Calculated properties

We ran HSE on interstitial F in bixbyite indium oxide (No. 206) (charge 0, spin 1/2, about C1 symmetry, nucleus: In with 6 O at 2.16 to 2.26 Å and 1 F at 2.17 Å, 2.17 Å from the atom with the most spin) (remark: the isotropic part lacks core polarization) and found that its indium-115 isotropic HFC constant is -67.1 MHz and its anisotropic ¹¹⁵In hyperfine interaction constant b (A∥ = a + 2b) is -1.15 MHz.
We ran r2SCAN on HSE06 geometries on a substitutional Cr impurity at the Ga site in monoclinic IGZO (No. 10) (Ga and Zn ordered in rows, charge +2, spin 1/2, about Cs symmetry, nucleus: In with 6 O at 2.14 to 2.40 Å, 3.61 Å from the atom with the most spin) (remark: the isotropic part lacks core polarization) and found that its indium-115 isotropic HFC constant is 14.2 MHz and its anisotropic ¹¹⁵In hyperfine interaction constant b (A∥ = a + 2b) is 0.28 MHz.